Relaxed structures from a DFT study of Sc on Ga's site next to a vacancy of Ga in GaN (P63mc)

They can include metastable forms, forms that only their symmetry keeps from distorting, and reference structures, such as a clean host or a free molecule. Many lattices were held, and may come from another functional. Learned potentials proposed many of the starting structures, and made any amorphous part.

A supercell with the defect (76 Ga, 78 N and 1 Sc atoms, charge -3), relaxed in r2SCAN:
155
Lattice="11.1438 -2.7574 5.1846 -1.592 -8.2721 10.3692 6.3679 -5.5148 -10.3692" pbc="T T T"
N 7.954 -6.48 -8.396
Ga 6.363 -7.359 -7.776
N 9.544 -7.361 -5.816
N 12.693 -7.363 -5.82
N 6.359 -7.349 -5.82
N 4.768 -4.596 -5.824
Ga 6.377 -9.196 -5.183
Ga 9.534 -9.202 -5.16
Ga 4.773 -6.429 -5.181
Ga 7.955 -6.425 -5.201
Ga 11.124 -6.437 -5.177
N 6.385 -9.17 -3.243
N 12.734 -9.189 -3.225
N 15.912 -9.197 -3.231
N 9.565 -9.15 -3.216
N 4.785 -6.434 -3.229
N 7.966 -6.418 -3.241
N 11.149 -6.417 -3.23
N 3.212 -3.698 -3.226
N 6.379 -3.675 -3.247
Ga 7.953 -10.154 -2.598
Ga 4.774 -10.085 -2.624
Ga 11.127 -10.118 -2.597
Ga 14.326 -10.112 -2.59
Ga 6.38 -7.353 -2.599
Ga 9.557 -7.335 -2.587
Ga 12.732 -7.347 -2.588
Ga 15.922 -7.344 -2.603
Ga 4.789 -4.595 -2.599
Ga 7.965 -4.585 -2.601
N 4.789 -9.939 -0.684
N 11.143 -4.585 -0.662
N 7.975 -10.096 -0.63
N 11.153 -10.105 -0.636
N 14.326 -10.105 -0.639
N 3.168 -7.312 -0.64
N 6.393 -7.316 -0.643
N 9.562 -7.336 -0.633
N 12.737 -7.338 -0.636
N 4.792 -4.603 -0.642
N 7.965 -4.583 -0.647
N 3.217 -1.876 -0.641
N 6.481 -12.93 -0.424
Sc 4.816 -11.971 -0.209
Ga 7.994 -11.966 -0.023
Ga 11.168 -11.951 0
Ga 14.346 -11.951 0.008
Ga 3.184 -9.158 -0.013
Ga 6.393 -9.158 -0.009
Ga 9.556 -9.184 -0.003
Ga 12.738 -9.177 0
Ga 4.784 -6.433 -0.005
Ga 7.974 -6.414 0.002
Ga 11.15 -6.404 0.019
Ga 14.329 -6.411 0.015
Ga 3.196 -3.686 -0.009
Ga 6.373 -3.674 0.002
Ga 1.624 -0.936 -0.024
N 14.301 -11.889 1.947
N 3.179 -9.182 1.938
N 1.584 -6.431 1.948
N 4.773 -6.44 1.948
N 3.187 -3.691 1.948
N 9.532 -3.693 1.939
N 9.529 -14.708 1.955
N 4.753 -11.937 1.968
N 7.995 -11.933 1.976
N 11.152 -11.942 1.957
N 6.37 -9.188 1.954
N 9.549 -9.191 1.954
N 12.725 -9.164 1.952
N 7.949 -6.438 1.956
N 11.112 -6.448 1.963
N 6.357 -3.685 1.958
Ga 6.364 -12.87 2.499
Ga 9.558 -12.866 2.591
Ga 12.75 -12.871 2.577
Ga 4.769 -10.117 2.581
Ga 7.962 -10.113 2.591
Ga 11.145 -10.104 2.585
Ga 14.317 -10.079 2.592
Ga 3.174 -7.354 2.593
Ga 6.361 -7.358 2.596
Ga 9.545 -7.356 2.594
Ga 12.731 -7.316 2.582
Ga 1.589 -4.595 2.595
Ga 4.768 -4.605 2.599
Ga 7.959 -4.597 2.596
Ga 11.174 -4.555 2.583
Ga 3.172 -1.85 2.598
Ga 6.339 -1.841 2.595
N 14.183 -15.716 4.501
N 6.374 -12.869 4.511
N 12.741 -12.869 4.539
N 1.603 -10.105 4.523
N 4.778 -10.106 4.544
N 7.96 -10.105 4.55
N 11.142 -10.109 4.541
N 3.184 -7.36 4.527
N 6.357 -7.362 4.548
N 9.544 -7.362 4.55
N 12.73 -7.342 4.542
N 1.59 -4.589 4.527
N 7.931 -4.632 4.55
N 9.56 -12.871 4.55
N 4.763 -4.605 4.552
N 11.134 -4.603 4.551
Ga 12.704 -14.721 5.174
Ga 4.783 -11.952 5.157
Ga 7.955 -11.953 5.163
Ga 11.151 -11.949 5.183
Ga 3.179 -9.186 5.188
Ga 6.364 -9.196 5.191
Ga 9.551 -9.195 5.192
Ga 12.724 -9.173 5.185
Ga 7.948 -6.455 5.193
Ga 1.583 -6.439 5.25
Ga 4.755 -6.446 5.205
Ga 11.138 -6.426 5.18
Ga 6.355 -3.686 5.19
Ga 9.529 -3.709 5.176
N 12.723 -14.704 7.13
N 7.964 -11.943 7.121
N 11.149 -11.937 7.13
N 3.198 -9.195 7.136
N 6.379 -9.196 7.142
N 9.556 -9.194 7.137
N 4.819 -6.442 7.148
N 7.976 -6.44 7.144
N 11.139 -6.442 7.133
N 1.748 -6.346 7.091
Ga 9.557 -12.853 7.775
Ga 12.738 -12.864 7.772
Ga 1.563 -10.075 7.766
Ga 4.772 -10.107 7.773
Ga 7.97 -10.111 7.789
Ga 11.142 -10.106 7.809
Ga 6.381 -7.357 7.785
Ga 9.561 -7.363 7.796
Ga 3.146 -7.34 7.772
N 4.783 -10.114 9.727
N 7.97 -10.107 9.73
N 11.141 -10.103 9.738
N 3.241 -7.358 9.734
N 6.393 -7.355 9.734
N 9.564 -7.355 9.735
Ga 7.973 -11.941 10.366
Ga 11.151 -11.933 10.43
Ga 3.182 -9.189 10.364
Ga 6.377 -9.196 10.374
Ga 9.573 -9.2 10.486
N 11.144 -12.117 12.273
N 6.301 -9.191 12.315
N 9.388 -9.095 12.354
Ga 7.936 -10.113 12.929
